Simulation summary

Ti4B2N (P21) by DFT (r2SCAN) => modulus of elasticity in shear 158 GPa, Young's modulus 379 GPa
monoclinic Mo2B2O9 (P2_1/c) by DFT (r2SCAN) => modulus of elasticity in shear 32 GPa, Young's modulus 75 GPa
rhombohedral magnesium vanadium oxide Mg4VO5 (R-3m) by r2SCAN+U => modulus of elasticity in shear 129 GPa, Young's modulus 308 GPa
TiFeAl2 (I4/mmm) by DFT (r2SCAN) => modulus of elasticity in shear 37 GPa, Young's modulus 101 GPa